Calculated properties

Within optB88-vdW, IrPtCuAl3 in Pmm2, no. 25 (remark: doubtful: it includes the strain energy of another functional's geometry) is found to have a formation energy of -0.23 eV per atom.
Within r²SCAN, ordered In0.2Ga0.8N in Cm, no. 8 (at a pressure of 6 GPa) is found to have a mean electron effective mass of 0.15 electron masses.
Sc2GeO5 in C2/c, no. 15 (uniaxial [010] strain of +2%, laterally clamped) was studied in WC (remark: doubtful), where its hole mass (harmonic mean over directions) equals 2.734 m_e.
Within GGA-PBEsol, Rh2ZnPdBi8 in Cmmm is found to have a volume of 25.4 Å³ per atom.